crystal  symmetry  case  theory  remark  surface formation energy [J m-2]
ScCuS₂  #156  (10-11) surface  r²SCAN  may be polar  0.55
CoMn₂As₃  #164  (10-10) surface  r²SCAN  -  1.04
In₂NiLu  #63  (010) surface, spin-restricted  r²SCAN  -  1.16
Pt₂Tl₂O₇  #227  (110) surface  r²SCAN  -  1.82
Ru₂ThY  #38  (001) surface  r²SCAN  -  0.93
Hf₈CsN₁₁  #164  (0001) surface  r²SCAN  may be polar  0.29
MoScGe  #62  (102) surface  r²SCAN  -  2.08
AlLaSrGeO₆  #146  (11-23) surface  r²SCAN  -  1.44
ZnLi₂Se₂  #31  (010) surface  r²SCAN+rVV10  -  0.49
RhTmGe  #62  (201) surface  r²SCAN  -  1.58
Ga₂Mg₂BaN₄  #83  (120) surface  r²SCAN  -  1.04
Zr2W3Re  R-3m  (10-17) surface  DFT-LDA  -  3.41